Simulation summary

[r2SCAN] HfMoTa2Si4 (space group Pmmm): ρ_calc = 9.913 g cm⁻³, nearest-neighbor distance averaged over all atoms = 2.572 Å, unit-cell edge length a = 3.554 Å, b lattice parameter = 4.691 Å, unit cell dimension c = 7.522 Å, mean distance d_avg of the 14 nearest atoms from the Ta site = 2.947 Å
[PBEsol] As3Te2S2 (space group C2/m): ρ_calc = 5.235 g cm⁻³, nearest-neighbor distance averaged over all atoms = 2.552 Å, unit-cell edge length a = 14.31 Å, b lattice parameter = 3.939 Å, unit cell dimension c = 6.379 Å, β angle of the conventional unit cell = 106.2 deg